| crystal | space group | case | method | vacuum work function [eV] |
|---|---|---|---|---|
| PaPd2Sn | Fm-3m | (1 1 0) surface plane | r²SCAN | 3.31 |
| AlSn3Zr5 | P6_3/mcm | (0001) surface plane | r²SCAN | 3.53 |
| Au8Ir | I4/mmm | (1 0 0) surface plane | r²SCAN | 5.05 |
| AlNi3Sc3 | Cmcm | (1 1 4) surface plane, no spin | r²SCAN | 3.83 |
| B3CoV | Cmcm | (1 3 1) surface plane, no spin | r²SCAN | 4.90 |
| Ge6La5 | Cmmm | (1 0 1) surface plane | r²SCAN | 3.18 |
| Heusler InNi2Ti | - | (3 3 1) surface plane, no spin | r²SCAN | 4.04 |
| ScIr2Si2 | I4/mmm | (105) surface | r²SCAN | 4.28 |
| Li3Sb4V2 | P6_3/mmc | (11-20) surface plane | PBEsol | 3.32 |
| ReTa | Pm-3m | (2 1 0) surface plane | r²SCAN | 4.18 |
| B3Nb2 | Cmcm | (1 3 1) surface plane | r²SCAN | 4.29 |
| anilite (Cu7S4) | - | (0 1 0) surface plane | r2SCAN+rVV10 | 5.42 |
| BeCu3 | P4/mmm | (1 1 0) surface plane | r²SCAN | 4.76 |
| Al3Mn4V2 | P-3m1 | (10-10) surface plane | r²SCAN | 3.93 |
| H5Mg2Ni2 | P4/mmm | (1 1 0) surface plane, no spin | r²SCAN | 4.00 |
| DyP | Fm-3m | (1 0 0) surface plane | r²SCAN | 4.11 |
| Mn4N3 | I4/mmm | (1 0 0) surface plane | r²SCAN | 3.51 |
| O2ZnZr4 | Cmcm | (1 3 0) surface plane | r²SCAN | 3.51 |
| N4SiTi6 | Cmcm | (1 3 0) surface plane | r²SCAN | 3.51 |
| IrZr4 | I4/m | (1 2 1) surface plane | r2SCAN+rVV10 | 4.11 |
| Sc3Fe2Si3 | Cmcm | (010) surface | r²SCAN | 3.22 |
| FeMoTa4 | P4/mmm | (1 1 6) surface plane | r²SCAN | 3.90 |
| AgTe3 | Im-3m | (100) surface | r2SCAN+rVV10 | 4.60 |
| Nb3Sn2Ti3 | R32 | (10-10) surface plane | r²SCAN | 3.88 |
| TiV2C2 | R-3m | (01-18) surface | r²SCAN | 3.94 |
| S4Ti5 | I4/m | (2 1 0) surface plane | r²SCAN | 3.40 |
| Pt3Rh | I4/mmm | (1 1 0) surface plane | r²SCAN | 5.19 |
| Fe2MnGa | I4/mmm | (110) surface | r²SCAN | 3.99 |
| D019 GeMn3 | - | (30-31) surface plane | r²SCAN | 4.26 |
| β-BW | Cmcm | (1 1 1) surface plane | r²SCAN | 4.78 |
| NOTi3 | C2/m | (1 0 -1) surface plane | r²SCAN | 3.14 |
| Hf2Ni | I4/mcm | (1 0 1) surface plane, no spin | r²SCAN | 3.69 |